{"formula": "oxygen interstitial near the interface between monoclinic ZrO2(001) and amorphous SiO2", "case": "4.1 Å into the amorphous SiO2 from interface 1, bonded to 2 Si at charge 0, bonded to 2 Si at charge -2", "xc": "HSE06", "remark": "one site in one model; a metastable level; the defect moves or rebonds away from this site; this method missed its lab check", "Fermi level above the monoclinic ZrO2 VBM at which charge states 0 and -1 have equal formation energy [eV]": 3.55, "(0/-1) charge transition level below the CBM of monoclinic ZrO2 [eV]": 1.65, "0/-1 CTL referenced to the VBM of amorphous SiO2 [eV]": 4.11, "(0/-1) charge transition level below the CBM of amorphous SiO2 [eV]": 3.36}
{"formula": "clean (0001)-oriented α-Al2O3 surface", "case": "Nb atom (bonded to 5 Cl, and to 3 O of the surface) of intact adsorbed NbCl5, coverage 0.73 per nm²", "xc": "r2SCAN ΔSCF on r2SCAN+rVV10 geometries", "remark": "its lab check passed, but had no case like this; its calibration, in a metal, may not carry over; at best metastable, as a reacted form is lower; less sure, as electrons probably drifted into a level that the hole pulls down; less sure for a transition metal in a compound", "BE(Nb 3d5/2) relative to E_vac of the surface prior to adsorption (single-line experimental calibration) [eV]": 213.11}
{"formula": "first transition state in the aqueous cleavage of the Si-O bond of Si(OH)3-OTi(OH)3 (a cluster model of a silicate of Ti) by HF2⁻", "case": "3 further explicit waters, etchant at 1 mol/L, associative path; at this point: Si-F forms", "xc": "B3LYP-D4/C-PCM", "Si–O(leaving group) distance [angstrom]": 1.649, "absolute value of the imaginary frequency [cm^-1]": 182, "internuclear distance of the nascent Si–F bond [angstrom]": 2.166, "angle between the forming bond and the leaving-group bond [degrees]": 84}
{"formula": "slab of GaN with SiO2-covered polar faces", "case": "N atom (bonded to 4 Ga at 1.96 to 2.00 Å; 2.9 Å from the defect's centre; 1.6 Å into the GaN from the interface at the Ga face (0001) of GaN) at an N vacancy (charge -1; 3.9 Å into the GaN from the interface at the Ga face (0001) of GaN) in a stack", "xc": "r2SCAN ΔSCF on HSE06 geometries", "remark": "atoms' shifts narrowly missed their lab check; one small model of the interface", "defect-induced shift in the N 1s binding energy of the same atom [eV]": -0.49}
{"formula": "a-In–Ga–Zn–O with cation ratio In:Ga:Zn = 2:3:1", "case": "In atom (bonded to 6 O at 2.10 to 2.61 Å), defect-free, quenched sample 7", "xc": "r²SCAN", "remark": "such values missed their lab check, which had only other elements; a learned potential made the glass", "¹¹⁵In NMR quadrupolar coupling parameter C_Q [MHz]": 157, "quadrupolar asymmetry parameter ηQ": 0.60}
{"formula": "Br-passivated 2×1 Si(100) surface with each dimer atom capped by a single Br", "case": "one impact of a neutral 25 eV Kr atom, incident along the normal, aimed at a point 0.1 Å from the highest Si atom, on a line that passes 0.77 Å from Br 2.1 Å above the top and 0.10 Å from Si at the top, slab at 0 K", "xc": "r2SCAN molecular dynamics", "remark": "one trajectory, not a mean", "Kr projectile depth at deepest penetration (from the topmost host atom, positive downward) [angstrom]": -2.76, "projectile–Br d_min over the whole run [angstrom]": 1.85, "projectile–Si d_min over the whole run [angstrom]": 3.15, "max. recoil energy (target Si atoms) [eV]": 1.69, "max. recoil energy (target Br atoms) [eV]": 15.51}
{"formula": "reaction HfI* → Hf* + I* on the Hf/N-terminated HfN(100) surface", "xc": "rev-vdW-DF2", "Hf-I bond length in the transition state (breaking bond) [angstrom]": 4.45, "imaginary frequency of the transition state (magnitude, rigid slab) [cm^-1]": 6, "net adsorbate charge at the transition state from Bader analysis [e]": -0.36, "zero-point energy correction to the forward activation energy [eV]": -0.01}
{"formula": "bixbyite In2O3", "sg": "Ia-3", "case": "Ag_{In} defect, on the In site with 6 O neighbours at a mean 2.19 Å, net spin 1 μB at charge +1 and 0 μB at charge 0, in a metastable form at charge +1", "xc": "r2SCAN + one-dimensional multiphonon theory with HSE06 coupling", "remark": "the host also self-traps holes; such values missed their lab check badly, and real capture can be far faster", "hole capture cross-section σp at 300 K via direct multiphonon emission, defect charge q = 0 before capture [cm²]": 8.5e-16}